{"formula": "MoSi2", "sg": "#139", "case": "freestanding (110) thin film (t = 0.45 nm), 2 ML thick", "xc": "r²SCAN", "density of states at the Fermi level [states/(eV atom)]": 0.555}
{"formula": "Pt", "sg": "Fm-3m", "case": "free-standing 1.48 nm diameter [100] nanowire, 45 atoms per repeat", "xc": "RPBE on rescaled PBEsol geometries", "density of states at the Fermi level [states/(eV atom)]": 2.53}
{"formula": "Ni2Al3", "sg": "#164", "case": "random vacancies on the Ni sublattice, 3.0 defects per 100 lattice sites, i.e. 8% of the Ni sublattice", "xc": "r2SCAN on PBEsol geometries", "density of states at the Fermi level [states/(eV atom)]": 0.28}
{"formula": "Os", "sg": "#194", "case": "freestanding (10-10) thin film (t = 1.19 nm), 10 atomic layers, Os termination top and bottom, bulk-truncated d12 = 0.79 Å", "xc": "r²SCAN", "remark": "magnetic here, unlike the bulk, perhaps spuriously; functionals differ widely on its moments", "density of states at the Fermi level [states/(eV atom)]": 0.799}
{"formula": "Ag", "sg": "#225", "case": "isolated [110] nanowire with a diameter of 2.04 nm, made, 55 atoms per period", "xc": "r²SCAN", "density of states at the Fermi level [states/(eV atom)]": 0.270}
{"formula": "Ru54Ta36N10 in the amorphous state", "case": "quenched from the melt", "xc": "LDA on PBEsol geometries", "remark": "a learned potential made the glass", "density of states at the Fermi level [states/(eV atom)]": 0.73}
{"formula": "VSi2", "sg": "P6222", "case": "randomly placed Si atoms on V sites, 3.2 per 100 lattice sites, or 10% of the V sites", "xc": "LDA on PBEsol geometries", "density of states at the Fermi level [states/(eV atom)]": 0.54}
{"formula": "Mo3Si", "sg": "#223", "case": "random vacancies on the Mo sublattice, 3.1 defects per 100 lattice sites, i.e. 4% of the Mo sublattice", "xc": "r2SCAN on PBEsol geometries", "density of states at the Fermi level [states/(eV atom)]": 0.47}